Compound	Case	Method	Remark	Decades of uptake selectivity, oxidised Ru over SiO2, at 150 °C	Decades of uptake selectivity, oxidised Ru over SiO2, at 250 °C	Decades of uptake selectivity, oxidised Ru over SiO2, at 350 °C
disordered RuO2 layer on Ru(0001), with 3.8 OH per nm² (a model of ruthenium's native oxide) versus amorphous SiO2 with 4.1 OH per nm²	initial uptake of HfCl4 after the inhibitor acetylacetone (enol) (100 Pa; a full layer wherever it stays), precursor at 10 Pa	transition-state theory on optB88-vdW//r²SCAN+rVV10 (no better than guessing on published processes)	r2SCAN+rVV10 missed its lab check on sticking probabilities; first steps on ideal surfaces, not a film's selectivity; one patch of a glass that a learned potential made; the slab has a lower form; this approach missed its lab check on selectivity; uptake on oxidised Ru is rough	0.0	0.0	0.1